Calculated properties

crystal	symmetry	functional	result
Nb4FeSi	I422, #97	r2SCAN meta-GGA	resistivity times mean free path along worst axis 23.3 ×10⁻¹⁶ Ω m²
Sr4CaS5	I4/mmm, #139	HSE06 hybrid DFT	theoretical band gap 3.41 eV
Na2CuZnF8	Cmmm, #65	r2SCAN meta-GGA	states at the Fermi level per eV per atom of its element (Cu 3d) 0.77; states at the Fermi level per eV per atom of its element (Zn 3d) 0.67; states at the Fermi level per eV per atom of its element (F 2p) 0.40
Ba2PdCuSn4	Amm2, #38	r2SCAN meta-GGA	plasma frequency 3.89 eV; rms Fermi velocity 6.16 ×10⁵ m/s; resistivity times mean free path 20.7 ×10⁻¹⁶ Ω m²; lowest plasma frequency 2.93 eV; highest plasma frequency 4.52 eV; resistivity times mean free path along best axis 15.0 ×10⁻¹⁶ Ω m²
ScCu4Zn4	I4/mmm, #139	r2SCAN meta-GGA	quadrupole coupling size (Cu) 8.27 MHz; highest NQR line (Cu) 4.19 MHz; field gradient Vzz (Zn) 1.78 ×10²¹ V/m²; field gradient's asymmetry (Zn) 0.02; quadrupole coupling size (Zn) 5.26 MHz; highest NQR line (Zn) 1.58 MHz
TiCuGa	Cmcm	r2SCAN meta-GGA	colour CIELAB (L*) 79; colour CIELAB (a*) 0.00; colour CIELAB (b*) 1; colour CIELAB (C*) 1
Nb2Co3Ge	P63/mmc	r2SCAN meta-GGA	nearest neighbours (Co–Co) 2.32 Å; nearest neighbours (Co–Ge) 2.49 Å; nearest neighbours (Nb–Co) 2.83 Å
FrAuGa	Cmce	r2SCAN meta-GGA	resistivity times mean free path along worst axis 441 ×10⁻¹⁶ Ω m²
ScRuGa2	P21/m	r2SCAN meta-GGA	mean Bader charge (Sc) 1.56 e; mean Bader charge (Ru) -1.15 e; mean Bader charge (Ga) -0.20 e
Ca5ZnPb3	P6_3/mcm, #193	r2SCAN meta-GGA	width of hyperbolic range 0.00 eV; mean interband ε2 from 800 to 2500 nm 19
Ba3MgPu2O9	P-3m1	r2SCAN+U	largest spin moment within a sphere 2.74 μB; best other order less best altermagnet -0.2 meV per magnetic atom
aluminum monosulfide	C2/m, #12	r2SCAN+rVV10	electron effective mass 0.61 m_e